{"compound": "SrNi2In3", "space_group": "P6/mmm", "system": "(20-21) surface, no spin", "method": "r2SCAN meta-GGA", "surface energy [J/m2]": 0.89}
{"compound": "YNi₅Si₂", "space_group": "Immm, No. 71", "method": "r2SCAN meta-GGA", "formation energy [eV/atom]": -0.59}
{"compound": "Mn₅Ge", "space_group": "Cmmm, No. 65", "method": "r2SCAN meta-GGA", "formation energy [eV/atom]": -0.09}
{"compound": "La5Si2HI", "space_group": "I4/mcm", "method": "DFT (PBEsol)", "net magnetic moment [μB/atom]": 0.00}